We ran PW91 on a (001)-oriented slab of MnSe (roughly 8 angstroms thick) (remark: not the ground state) and found that its D(E) averaged from about 0.2 eV below to about 0.2 eV above EF is 0.381 states/eV per atom, its spin polarization near EF is -18.74 % and its largest atomic spin magnetic moment is 4.165 μB.
We ran DFT-PBE on D019 Mg3Sn and found that its D(E) averaged from about 0.2 eV below to about 0.2 eV above EF is 0.472 states/eV per atom.
When Ba2AlSb (Amm2) is calculated with PBE+D3(BJ), the D(E) averaged from about 0.2 eV below to about 0.2 eV above EF is 0.541 states/eV per atom and the average electron speed at the Fermi level is 2.927 10⁵ m/s.
We ran DFT (LDA) on Fe2O3 (R-3c) and found that its D(E) averaged from about 0.2 eV below to about 0.2 eV above EF is 0.825 states/eV per atom, its spin polarization near EF is -97.06 % and its largest atomic spin magnetic moment is 0.935 μB. When it is measured, the ordered moment is 4.9 μB (hematite, for Fe, bulk).
We ran PW91 on the (1 1 0) surface of B2 ScRu (Pm-3m, no. 221) (13.6 Å slab) and found that its D(E) averaged from about 0.2 eV below to about 0.2 eV above EF is 0.880 states/eV per atom.
When the (10-10) surface of AuCuSb2 (P-3m1, no. 164) (7.4 Å slab) is calculated with DFT-r2SCAN, the D(E) averaged from about 0.2 eV below to about 0.2 eV above EF is 0.250 states/eV per atom.
We ran optB86b-vdW on the (1 0 0) surface of Co2HfSi2 (I4/mmm, no. 139) (9.3 Å slab) and found that its D(E) averaged from about 0.2 eV below to about 0.2 eV above EF is 0.904 states/eV per atom.
We ran DFT-r2SCAN on the (11-20) surface of NiAgIn (P3m1, no. 156) (8.9 Å slab) and found that its D(E) averaged from about 0.2 eV below to about 0.2 eV above EF is 0.487 states/eV per atom.
When the (110) surface of MoSi2-type Ti2Pd (I4/mmm) (6.6 Å film) is calculated with DFT-PBE, the D(E) averaged from about 0.2 eV below to about 0.2 eV above EF is 1.766 states/eV per atom.
We ran DFT-PBEsol on the (1 1 1) surface of bcc In (9.9 Å slab) (remark: doubtful) and found that its D(E) averaged from about 0.2 eV below to about 0.2 eV above EF is 0.375 states/eV per atom.
When FeB-type YNi is calculated with DFT-PBE (remark: doubtful: the k-mesh, or the interpolation on it, may be too coarse), the D(E) averaged from about 0.2 eV below to about 0.2 eV above EF is 0.750 states/eV per atom.
We ran DFT-PBEsol on the (0 0 1) surface of ScAg2 (I4/mmm, no. 139) (4.5 Å slab) and found that its D(E) averaged from about 0.2 eV below to about 0.2 eV above EF is 0.820 states/eV per atom.
When the (100) surface of TiTaGeSi3 (C2) (4.2 Å film) is calculated with DFT-PBEsol, the D(E) averaged from about 0.2 eV below to about 0.2 eV above EF is 0.467 states/eV per atom.
When CdSnTe3 (R3m) is calculated with DFT-PBE, the D(E) averaged from about 0.2 eV below to about 0.2 eV above EF is 0.562 states/eV per atom.
We ran DFT (LDA) on the (0 1 0) surface of GeSi4C (Imm2, no. 44) (3.6 Å slab) and found that its D(E) averaged from about 0.2 eV below to about 0.2 eV above EF is 0.370 states/eV per atom.
When the (11-20) surface of Ti2Sn (P63/mmc, no. 194) (9.4 Å slab) is calculated with DFT-PBE, the D(E) averaged from about 0.2 eV below to about 0.2 eV above EF is 0.922 states/eV per atom.
When the (110) surface of CoNiSi2 (Pmm2) (6.5 Å film) is calculated with DFT-PBE, the D(E) averaged from about 0.2 eV below to about 0.2 eV above EF is 0.622 states/eV per atom and the largest atomic spin magnetic moment is 0.000 μB.
When the (110) surface of β-SrSi2 (I41/amd) (4.7 Å film) is calculated with PBE+D3, the D(E) averaged from about 0.2 eV below to about 0.2 eV above EF is 0.341 states/eV per atom.
We ran WC on a (100)-oriented slab of Ag3Sn (roughly 7 angstroms thick) (remark: doubtful) and found that its D(E) averaged from about 0.2 eV below to about 0.2 eV above EF is 0.302 states/eV per atom.
We ran DFT-PBEsol on the (11-20) surface of layered LiMoO2 (R-3m, no. 166) (4.1 Å slab) and found that its D(E) averaged from about 0.2 eV below to about 0.2 eV above EF is 0.500 states/eV per atom.
We ran DFT-PBEsol on the (1 0 0) surface of gamma-Nb4N3 (I4/mmm, no. 139) (6.5 Å slab) and found that its D(E) averaged from about 0.2 eV below to about 0.2 eV above EF is 0.523 states/eV per atom.
We ran DFT-PBE on the (1 0 1) surface of Na2Zn (I4/mcm, no. 140) (11.2 Å slab) and found that its D(E) averaged from about 0.2 eV below to about 0.2 eV above EF is 0.490 states/eV per atom.
When the (0 1 0) surface of o-ZrRuP (5.8 Å slab) is calculated with DFT-PBEsol, the D(E) averaged from about 0.2 eV below to about 0.2 eV above EF is 0.663 states/eV per atom.
When the (1 1 0) surface of CoFe3 (P4/mmm, no. 123) (4.0 Å slab) is calculated with PW91, the D(E) averaged from about 0.2 eV below to about 0.2 eV above EF is 0.958 states/eV per atom, the spin polarization near EF is -66.31 % and the largest atomic spin magnetic moment is 2.735 μB.